Calculated properties

| compound | space group | theory | result | observed |
|---|---|---|---|---|
| BaPdGe2 | R-3m | r²SCAN | interband part of Im ε(ω) at a photon energy of 3 eV 11; interband part of Im ε(ω) at a photon energy of 5 eV 7.1 | - |
| Bi4Cu3Sc3 | I-43d, no. 220 | r²SCAN | bulk modulus 77 GPa | - |
| Ir6Ti2B | P4/mmm, no. 123 | r²SCAN | interband part of Im ε(ω) at a photon energy of 3 eV 37; interband part of Im ε(ω) at a photon energy of 5 eV 9.0 | - |
| Ga3PdCa3Si2 | P-62m, no. 189 | r²SCAN | electronic density of states at the Fermi level N(E_F) 0.29 per eV per atom | - |
| CmRuCu | Imma, no. 74 | r²SCAN | N_6d(E_F) of curium in states/(eV·Cm atom) 0.45; N_5f(E_F) of curium in states/(eV·Cm atom) 0.11; partial DOS of Ru 4d states at E_F per eV and Ru atom 1.01; partial DOS of Cu 3d states at E_F per eV and Cu atom 0.12 | - |
| Cr3Mn4Se8 | R-3m, no. 166 | r²SCAN | net magnetization 0.66 μB per atom | - |
| monoclinic chromic iodide | - | r2SCAN+U+rVV10 | net magnetization 0.75 μB per atom | CrI3 (hexagonal): saturation moment per atom 0.775 μB |
| NiYSi3 | I4mm, no. 107 | r²SCAN | mean net atomic charge of Y from Bader analysis 1.72 e; mean net atomic charge of Ni from Bader analysis -0.99 e; mean net atomic charge of Si from Bader analysis -0.24 e | - |
| Mg2MnWO6 | P21/c | r2SCAN+U | avg. spin mag. moment per Mn (own + induced) 5 μ_B | - |
| AlVHf | Amm2, no. 38 | r²SCAN | nearest-neighbour spacing d(V–V) 2.40 Å; V–Al nearest-neighbor distance 2.57 Å; Hf–V nearest-neighbor distance 3.01 Å; Hf–Al nearest-neighbor distance 3.03 Å | - |
| C8H4CuN4NiS4 | P4_2/mmc, no. 131 | r2SCAN+rVV10 | Cu magnetic moment 0.59 μ_B; N magnetic moment 0.06 μ_B | - |
| InPt2Se3 | P-3m1, no. 164 | r²SCAN | worst-axis resistivity scaling figure of merit ρ_0 × λ 47.9 ×10⁻¹⁶ Ω m² | - |